Calculated properties

rev-vdW-DF2 predicts that ScAlTe₃ in Cmc2₁ has a density of 4.85 g/cm³ and an energy above competing phases of 5 meV/atom.